Calculated properties

## cubic gallium vanadium oxide GaVO<sub>4</sub> in Fd-3m
AK13 results
mean clamped-ion dielectric constant: 4.204
directionally averaged long-wavelength refractive index: 2.050
double refraction (n<sub>e</sub> − n<sub>o</sub>): 0.000